Crystal & Space group & Case & Functional & Remark & Surface formation energy [J/m^2] \\
\hline
In$_{8}$Sn (110) surface & I4/mmm & slab thickness = 13.6 Å & PET-OMAD-S (machine-learned potential) & - & 0.42 \\
Co$_{2}$Al$_{3}$ (10$\bar{1}$1) surface & R$\bar{3}$m & slab thickness = 4.7 Å & DFT-PBEsol & - & 1.75 \\
Pd$_{2}$SnP (100) surface & Pnma & slab thickness = 13.8 Å & DFT-r2SCAN & - & 0.96 \\
Ta$_{5}$Mo$_{4}$Ni (110) surface & P4/mmm & slab thickness = 9.0 Å & DFT-HSE06 & doubtful: it includes the strain energy of another functional's geometry & 2.82 \\
iron monosilicide (FeSi) & Pm$\bar{3}$m & (110) surface, slab thickness = 13.5 Å & DFT (LDA) & - & 2.09 \\
PdCuSn (001) surface & I4/mmm & slab thickness = 13.5 Å & optB86b-vdW & doubtful: it includes the strain energy of another functional's geometry & 0.99 \\
TiAu4 & I4/m & (100) surface, 12.9 Å film & EAM (force field) & - & 1.19 \\
SrGaSiH (11$\bar{2}$0) surface & P3m1 & slab thickness = 6.2 Å & DFT-HSE06 & doubtful: it includes the strain energy of another functional's geometry & 0.91 \\
Ca$_{3}$Al$_{2}$Si$_{2}$ (010) surface & Immm & slab thickness = 6.7 Å & DFT-PBEsol & - & 1.01 \\
IrAsTe & Pca21 & (010) surface, 18.5 Å film & rev-vdW-DF2 & doubtful: it includes the strain energy of another functional's geometry & 1.11 \\
AuSnAs (100) surface & C2 & slab thickness = 16.7 Å & DFT-HSE06 & doubtful: it includes the strain energy of another functional's geometry & 0.53 \\
SrMgPd4Sn2 & R-3m & (11-20) surface, 6.8 Å film & rev-vdW-DF2 & doubtful: it includes the strain energy of another functional's geometry & 0.97 \\
Cs$_{3}$BP$_{2}$ (110) surface & C2/c & slab thickness = 19.8 Å & DFT-r2SCAN & - & 0.20 \\
Ni$_{2}$GaSi (110) surface & P4/mmm & slab thickness = 7.9 Å & DFT-PBEsol & - & 1.22 \\
Sn$_{3}$P$_{4}$ (11$\bar{2}$0) surface & R$\bar{3}$m & slab thickness = 4.1 Å & r2SCAN+D3(BJ)-ATM & - & 0.56 \\
Pb$_{3}$SnS$_{4}$ (010) surface & C2/m & slab thickness = 6.2 Å & r2SCAN+SOC & doubtful: it includes the strain energy of another functional's geometry & 0.50 \\
Ra$_{2}$PdO$_{3}$ (001) surface & Immm & slab thickness = 13.5 Å & DFT (LDA) & doubtful: it includes the strain energy of another functional's geometry & 0.54 \\
Rb$_{2}$NiS$_{2}$ (010) surface & Immm & slab thickness = 10.7 Å & HISS & doubtful: it includes the strain energy of another functional's geometry & 0.68 \\
TaAl (110) surface & I4$_{1}$/amd & slab thickness = 11.1 Å & HSE03 & doubtful: it includes the strain energy of another functional's geometry & 2.42 \\
UIr$_{2}$Ge$_{2}$ (100) surface & P4/nmm & slab thickness = 4.1 Å & DFT (LDA) & not the ground state & 1.43 \\
NpBr3 & P63/m & (0001) surface, 6.5 Å film & DFT-PBEsol & doubtful: the run may have ended in a false, metastable or unconverged electronic or spin state & 0.37 \\
MgPd$_{5}$Al$_{4}$ (110) surface & P4/mmm & slab thickness = 8.6 Å & r2SCAN+D3(BJ) & - & 1.70 \\
NiAgCu3 & R3m & (11-20) surface, 5.2 Å film & EAM (force field) & - & 1.46 \\
MnBiSe$_{2}$Br (010) surface & Pnma & slab thickness = 8.0 Å & DFT-PBEsol & not the ground state & 0.36 \\